Crystal & Symmetry & System & Functional & Remark & Result \\
\hline
hexagonal Sc$_{3}$Si & P6$_{3}$/mmc & - & PET-OMat-S (machine-learned potential) & - & cell volume per atom 20 Å3/atom \\
trigonal TiReSSe$_{3}$ & P3m1 & - & r²SCAN+D3(BJ) & - & cell volume per atom 20 Å3/atom \\
cubic CsNa$_{2}$Sb & Fm$\bar{3}$m & - & SCAN & - & harmonic average of the effective mass of holes over crystal directions 0.277 m0 \\
tetragonal ordered Na$_{0.5}$Li$_{0.5}$GaSe$_{2}$ & I$\bar{4}$ & - & DFT (LDA) & - & CBM effective mass 0.22 m0 \\
orthorhombic Pt$_{5}$Tl & Cmmm & - & DFT-PBEsol & - & cell volume per atom 16 Å3/atom \\
rhombohedral SrCaNBr & R$\bar{3}$m & - & hybrid DFT (HSE06) & - & lowest zone-centre optic mode frequency (negative when imaginary) 49.73 cm⁻¹ \\
monoclinic HgCN$_{2}$ (mercury(II) cyanamide) & P2$_{1}$/c & +1.5% isotropic strain within the (010) plane & hybrid DFT (HSE06) & - & computed smallest valence-to-conduction band gap at the same k-point 3.507 eV \\
bcc niobium & - & uniaxial [001] strain of +1.5% & hybrid DFT (HSE06) & - & density of states within about 0.2 eV of the Fermi energy 1.253 states/eV per atom; mean Fermi speed 6.691 10⁵ m/s \\
trigonal La$_{2}$Ag$_{3}$NiAl$_{2}$ & P3m1 & - & OFR2 & - & density of states within about 0.2 eV of the Fermi energy 0.767 states/eV per atom \\
CaZn3SeTeS2 & Pmm2 & - & DFT (r2SCAN) & without LO-TO splitting & top zone-centre optical mode 317 cm⁻¹ \\
rhombohedral Na$_{3}$WO$_{3}$F$_{3}$ & R3 & - & Hartree-Fock & - & elastic modulus C$_{33}$ 75.60 GPa; elastic modulus C$_{44}$ 26.01 GPa; VRH Poisson's ratio 0.258; longitudinal acoustic velocity (polycrystalline average) 4.385 km s⁻¹; transverse sound velocity v$_{t}$ of the polycrystalline aggregate 2.505 km s⁻¹; Debye temperature derived from elastic moduli 347.6 K \\
rhombohedral TlCu$_{2}$InCl$_{6}$ & R$\bar{3}$ & at a pressure of 1 GPa & SCAN0 & - & computed band gap 4.0 eV \\
tetragonal Nb$_{2}$Pb & I4/mmm & - & SevenNet-0 (machine-learned potential) & - & lowest zone-centre optic mode frequency (negative when imaginary) 106.0 cm⁻¹ \\
rhombohedral SnZnTe$_{2}$ & R3m & - & hybrid DFT (HSE06) & - & computed smallest valence-to-conduction band gap at the same k-point 0.637 eV; harmonic average of the effective mass of holes over crystal directions 0.213 m0 \\
L12-ordered CrPt$_{3}$ & - & +0.75% isotropic strain within the (001) plane & PET-OMat-S (machine-learned potential) & without LO-TO splitting & top zone-centre optical mode 198 cm⁻¹ \\
TaRhNi4 & F-43m & +1.5% biaxial strain in the (001) plane, other dimensions held & SCAN+rVV10 & - & computed band gap 0.0 eV \\
cubic HfZn$_{7}$ & Fm$\bar{3}$m & - & OFR2 & - & computed band gap 0.0 eV \\
rhombohedral ordered Mg$_{0.5}$Hg$_{0.25}$Zn$_{0.25}$Te & R3m & - & DFT-PBEsol & - & Debye temperature derived from elastic moduli 169.8 K \\
monoclinic Sc$_{6}$AsPS$_{4}$ & C2/m & - & BEEF-vdW & - & ΔH$_{f}$ -1.8 eV/atom \\
cubic YCu$_{2}$Sn & Fm$\bar{3}$m & - & DFT-PBEsol & - & density of states within about 0.2 eV of the Fermi energy 0.275 states/eV per atom; Hill shear modulus 38.97 GPa; aggregate Young's modulus Y (VRH) 103.4 GPa; elastic modulus C$_{11}$ 140.9 GPa; elastic modulus C$_{12}$ 78.92 GPa; elastic modulus C$_{44}$ 45.44 GPa \\
triclinic Ge$_{3}$PO$_{4}$F$_{3}$ & P1 & - & SevenNet-0 (machine-learned potential) & - & lowest zone-centre optic mode frequency (negative when imaginary) 35.77 cm⁻¹ \\
monoclinic Rh$_{8}$CoNi & P2/m & - & hybrid DFT (HSE06) & doubtful & mixing energy relative to Rh$_{4}$Co and Rh$_{4}$Ni in the R$\bar{3}$m structure -3.937 meV/atom \\
tetragonal ordered Sn$_{0.125}$Ge$_{0.125}$Si$_{0.75}$ & P$\bar{4}$2m & +2.4% isotropic strain within the (001) plane & DFT-PBEsol & without LO-TO splitting & top zone-centre optical mode 451 cm⁻¹ \\
hexagonal VIr$_{3}$ & P6$_{3}$/mmc & - & DFT-PBEsol & - & ρ(300 K) 12 micro-ohm cm \\